Simulation summary

Q: What does r2SCAN+rVV10 give for MgSeO3 (space group Pnma)?
A: The crystallographic density D_x is 4.48 g/cm³, the E_compound − E_competing phases is 17 meV per atom and the atomisation energy per atom is 4.43 eV atom⁻¹.

Task: estimate the r2SCAN meta-GGA result for Lu6C2O2N (space group C2/m).
Answer: crystallographic density D_x 11.20 g/cm³, E_compound − E_competing phases 5 meV per atom, atomisation energy per atom 6.54 eV atom⁻¹ and total density of states (TDOS) at E_F 0.19 per eV per atom

Task: estimate the r2SCAN+rVV10 result for antiperovskite Mg3BiN.
Answer: crystallographic density D_x 5.83 g/cm³, E_compound − E_competing phases -30 meV per atom and atomisation energy per atom 3.22 eV atom⁻¹

Task: estimate the r2SCAN meta-GGA result for Bi3SbAs2 (space group Cmc2_1).
Answer: crystallographic density D_x 7.83 g/cm³, E_compound − E_competing phases 57 meV per atom and atomisation energy per atom 2.48 eV atom⁻¹